At the DFT-r2SCAN level, NiSr2O3Cl in P4/nmm shows a density of 4.92 g/cm³, an energy above competing phases of 8 meV/atom, a cohesive energy of 4.93 eV/atom and a states at Fermi level of 0.17 per eV per atom.